Simulation summary

Q: What does r2SCAN+SOC give for a (10-10) slab of Ca3PtAl3Sn2 intermetallic (space group P-62m) (film thickness 12.5 Å) (remark: doubtful: it includes the strain energy of another functional's geometry)?
A: The specific surface energy is 0.90 J/m².

Task: estimate the r2SCAN meta-GGA result for a neutral Nb vacancy in TiNb2Ge6 (space group C222) (36-atom cell, from the pure elements).
Answer: defect formation energy 3.26 eV

Q: What does r2SCAN+SOC give for LaPd4Sn2 (space group P42/mnm) (remark: doubtful: it includes the strain energy of another functional's geometry)?
A: The enthalpy of formation is -0.68 eV per atom.

Task: estimate the r2SCAN meta-GGA result for the cesium thallium selenide CsTlSe2 (space group I4/mcm).
Answer: enthalpy of formation -0.82 eV per atom